Simulation summary

Calculations on one H2 molecule in vitreous LaAlO3 (at one cell's bottleneck, in a ring of 1 Al, 3 La and 4 O atoms, centred 1.83 Å from the nearest atom of the undisturbed glass, closest contact H to O 1.89 Å) with r2SCAN+rVV10 (remark: a learned potential made the glass; for the intact gas, which may also react with the glass; a lower path may be missing) yield a hop length of 4.3 Å, a max net atomic shift over the hop (glass atoms only) of 0.1 Å, an energy barrier for that single jump from its higher-energy side at coarser settings of 0.99 eV and a single-jump Ea from the more stable side (coarser settings) of 1.34 eV.

Calculations on hydrolytic Si–N scission mediated by aqueous H3PO4 in a Si(NHSiH3)2(NH2)-NHSiH3 cluster representing silicon nitride (associative attack at 1 molar etchant, with 3 more water molecules included explicitly) with PBE0-D3(BJ)/SMD//B3LYP-D4 (remark: this method missed its lab check; another of the molecules may react from a side branch more easily; ωB97M-V's Si-N barriers are far below those from measured etch rates) yield a Gibbs free energy of activation ΔG‡ at 25 °C for the greatest climb from the reactants or any previously reached minimum of 40.2 kJ mol⁻¹ and a log₁₀(k_TST/s⁻¹) per bond (25 °C, [etchant] = 1 M) of 5.8.

Calculations on a Hf atom (in C8H26HfN4; bonded to 4 N, and to 2 O of the surface) of reacted Hf(NMe2)4 (turned into C8H26HfN4 (with H2 from the slab, on O)) on monoclinic ZrO2(001) hydroxylated to 7.5 bridged OH groups/nm² (areal coverage of 0.93 per square nanometer) with HSE06 ΔSCF on r2SCAN+rVV10 geometries (remark: not checked against measurements; other products may be lower; less sure for a transition metal in a compound) yield a Hf 4f7/2 binding energy shift relative to Hf bonded to 4 N in gas-phase Hf(NMe2)4 of 0.72 eV.

Calculations on a vanadium-for-Si substitution in sinoite (Si2N2O) (charge -2, spin 3/2, about C1 symmetry, nucleus: Si with 1 O at 1.64 Å and 3 N at 1.65 to 1.75 Å, 3.06 Å from the atom with the most spin) with PBEsol on HSE06 geometries yield a spin-up minus spin-down electron count in the atom's Voronoi cell of 0.012 electrons.

Calculations on a perovskite cell of 8 BaTiO3 units with co-substitution of 4 Ba by Sr and 4 Ti by Zr (single quasirandom supercell with P1 symmetry at zero stress, pseudocubic axes a, b, c from shortest to longest) with r2SCAN+rVV10 (remark: not checked against measurements; includes local shifts around the defects) yield an average Ti polar off-centering along a of 0.063 Å, a mean Ti polar displacement ⟨ub⟩ of 0.069 Å and an average polar displacement of Ti along c of 0.116 Å.

Calculations on an Y–Si defect pair (Y_Al–Si_Al) in α-Al2O3 (space group R-3c) (charge 0, spin 1/2, about C3 symmetry, nucleus: Al with 6 O at 1.79 to 2.00 Å, 3.76 Å from the atom with the most spin, mean of 3 alike) with HSE06 hybrid DFT (remark: this charge is never the stable one) yield a ²⁷Al quadrupolar coupling constant of -5.49 MHz, a quadrupolar asymmetry parameter ηQ of 0.83, a spin-up minus spin-down electron count in the atom's Voronoi cell of 0.003 electrons, a Ns↑ − Ns↓ in the atom's PAW sphere of 0.001 electrons, a spin-up minus spin-down p occupation in the atom's PAW sphere of 0.001 electrons and a d-orbital spin population in the atom's PAW sphere of 0.001 electrons.

Calculations on the band of the O-H stretch of hydrogen-bonded OH bonded to Si (the lower in wavenumber of 2 such; one mode per cell) at the reacting site after the step Hf-O-H* + GaMe3 → Hf-O-GaMe2* + CH4 (earlier: HfCl4 binds at O-H and loses Cl as HCl, then H2O replaces the grafted group's Cl with OH, releasing HCl (three times)) on α-cristobalite SiO2(101) with a single-silanol density of 4.9 nm⁻² (1.6 nm² supercell) with GGA-PBEsol (remark: such values missed their lab check in r2SCAN+rVV10; the product may have lower forms) yield a harmonic frequency ω of 2812 cm^-1.

Calculations on In on P's site near the interface of Al2O3 on In-terminated InP(001) (4.7 Å into the InP from interface 2, the lower cation-terminated (001) face of InP against Al2O3, at a site bonded to 4 In) with r2SCAN meta-GGA (remark: one site in one model; the same calculation in HSE06 missed its lab check) yield an effective correlation energy U_eff at charge state +1 of 0.12 eV, an effective correlation energy U_eff at charge state 0 of 0.44 eV and an effective correlation energy U_eff at charge state -1 of 0.44 eV.

With LAK on r2SCAN geometries, we obtain for Be-doped Ge (Fd-3m, 3.4×10²⁰ cm⁻³, 0.781 at.% substitutional Be) (periodically doped with neutral impurities, r2SCAN cell parameters from before doping, excluding SOC, CB edge read at the L point) (remark: not checked against measurements) a hole Fermi energy Ev − EF of the undoped host at equal hole density in the rigid-band approximation of 0.322 eV and a N(EF) of the undoped host with rigid bands at the same hole concentration of 3.5e+21 per eV per cm³.

Calculations on a Ge dangling bond (backed by two Si and one Ge) near the interface of SiO2 on relaxed Si0.5Ge0.5(001) (0.5 Å into the Si0.5Ge0.5 from interface 2, total charge 0, reaction: Ge• + HCl → Ge-Cl + H) with HSE06 hybrid DFT (remark: one path at one site in one model; not checked against measurements) yield a reaction energy referenced to isolated reactants, with the products fully separated of 1.30 eV.

Calculations on the gas-phase dissociative ionization e⁻ + SnEt2Cl → SnEt2⁺ + Cl + 2 e⁻ with CCSD(T)//ωB97X-D3(BJ) (remark: not checked against measurements) yield a minimum energy thermochemically required for the reaction at 0 K of 10.49 eV.

With PBE0-D3(BJ)//ωB97X-D3(BJ), we obtain for the oxidative addition of CH3OH to Ir(hfac)(CO)2 in the gas phase, giving IrH(CH3O)(hfac)(CO)2 (hfac: hexafluoroacetylacetonate) (remark: the same calculation in ωB97M-V missed its lab check on activation energies) an activation enthalpy at 298 K relative to the separated reactants on the singlet surface of 152.0 kJ mol⁻¹.